{"compound": "Sc2Zn5Cd", "space_group": "Amm2", "method": "WC", "electronic density of states near the Fermi level (within about 0.2 eV) [states/eV per atom]": 0.480}
{"compound": "ordered Rb2MgSn0.5Si0.5", "space_group": "Amm2, No. 38", "method": "PBE0-1/3", "mean atomic volume [A^3/atom]": 41}
{"compound": "Fe2InSi", "space_group": "P4/mmm, No. 123", "method": "MACE-MPA-0 (machine-learned potential)", "remark": "without LO-TO splitting", "highest phonon wavenumber at q = 0 (without LO–TO splitting) [cm⁻¹]": 285}
{"compound": "MgBi", "space_group": "P6_3/mmc, No. 194", "method": "vdW-DF-C09", "mean magnitude of the group velocity on the Fermi surface [10⁵ m/s]": 7.000}
{"compound": "ordered Mg0.2Cd0.6Zn0.2S0.6Se0.4", "space_group": "Cm, No. 8", "system": "ordering with Cm symmetry, 42% of pairs unlike", "method": "r2SCAN+SOC", "remark": "doubtful: it includes the strain energy of another functional's geometry", "energy relative to the Cm ordering with 37% unlike pairs [meV per atom]": -11.13}
{"compound": "C4Br4S3", "space_group": "P-1, No. 2", "system": "under 2 GPa pressure", "method": "HSE06+D3", "calculated Eg^dir [eV]": 2.570, "orientationally averaged effective hole mass (harmonic average) [m0]": 2.643}
{"compound": "Fe2TlTe3", "space_group": "Cmcm, No. 63", "system": "↑↓↑↓ spin order", "method": "HSE", "net spin moment [μB/atom]": 0.0}
{"compound": "InGa3Al2N6", "space_group": "C222, No. 21", "method": "HSE", "calculated energy gap [eV]": 3.0}